When gaseous AsH2(OiPr)⁺ (doublet, cation of: isopropoxyarsine) is calculated with ωB97X-D3(BJ) (remark: the ion is at best metastable), the E_ZPE is 3.126 eV.
We ran r²SCAN+rVV10//rev-vdW-DF2 on CH3NHCH2 adsorbed on Co(0001) (remark: the same calculation in rev-vdW-DF2 missed its lab check) and found that its formation energy relative to CH4(g), NH3(g) and H2(g) is 1.47 eV.